First-principles data

## chalcopyrite BeSiAs2
DFT (LDA) results
theoretical band gap: 0.96 eV

## rocksalt tin(II) selenide [Fm-3m], Hf substituting for Sn, 3.7% Hf doping
DFT-r2SCAN results
lattice constant a: 6.015 Å
mean distance from the doped site to its 6 nearest neighbours: 2.720 Å
change in volume per atom: -0.014 %